{"compound": "the reaction CH3NH* → CH3N* + H* on Mo(321)", "method": "RPBE//rev-vdW-DF2", "remark": "not checked against measurements", "ΔE_rxn (species adsorbed separately) [eV]": -0.37}
{"compound": "amorphous InGaZnO4 (cooled at 3 K/ps)", "system": "In atom (bonded to 6 O; 3.72 Å from the defect) at an O vacancy holding two H (charge 0; as two H on metals; the missing O was bonded to 2 In and 1 Ga; nearest metals Ga at 1.9 Å, In at 2.0 Å, In at 2.5 Å, Zn at 3.1 Å and Ga at 3.4 Å)", "method": "HSE06 on r²SCAN geometries", "remark": "such values missed their lab check, which had only other elements; a learned potential made the glass", "¹¹⁵In quadrupole coupling C_Q (eQV_zz/h) [MHz]": -249}
{"compound": "amorphous In-Ga-Zn-O (In:Ga:Zn = 4:2:3)", "system": "O atom (bonded to 2 In and 2 Zn at 1.96 to 2.21 Å), pristine, quenched model 2", "method": "LAK on r²SCAN geometries", "remark": "such values missed their lab check; a learned potential made the glass", "¹⁷O QCC (C_Q) [MHz]": -2.78}
{"compound": "(0001) surface of β-Si3N4 bearing 6.0 NH2 and 6.0 NH per square nanometer", "system": "band of the antisymmetric Mo-Cl stretch of Cl bonded to Mo (mixed with the skeletal bend at Mo bonded to four Cl and N; one mode per cell) at the reacting site before the step N-MoCl4* + NH3 → N-MoCl3(NH2)* + HCl (earlier: MoCl5 binds at N-H and loses Cl as HCl; one surface proton had also moved), 1.5 nm² surface cell", "method": "DFT (PBEsol)", "remark": "not checked against measurements; less sure, as it couples to atoms that were held", "infrared intensity I_⊥ (per cell, field perpendicular to the surface plane) [km/mol]": 0.1}